formula & symmetry & functional & density of states within about 0.4 eV of the Fermi level [states/eV per atom] \\
\hline
InYGa & P$\bar{6}$2m & WC & 0.562 \\